HSE06 hybrid DFT gives KGaGeAs2 [R3m, no. 160] a calculated electronic band gap of 0.6 eV.
HSE06 hybrid DFT predicts that BeCdSi2P4 [I-4, no. 82] has a calculated electronic band gap of 2.0 eV.
an optimally tuned hybrid with spin-orbit coupling gives aluminium arsenate [Cmmm, no. 65] a calculated electronic band gap of 4.5 eV.
r2SCAN meta-GGA predicts that La2O2(O2) [Immm, no. 71] has a calculated electronic band gap of 3.4 eV.
HSE06 hybrid DFT predicts that Tl3In3Se2S4 [C2/m, no. 12] has a calculated electronic band gap of 1.1 eV.
HSE06 hybrid DFT predicts that La3Co2Ga3O12 [Ia-3d] has a calculated electronic band gap of 4.0 eV.
HSE06 hybrid DFT predicts that Pb2Te7O16 [P3, no. 143] has a calculated electronic band gap of 4.4 eV.
r2SCAN+rVV10 predicts that Rb4BeP2 [R-3m] has a calculated electronic band gap of 1.3 eV.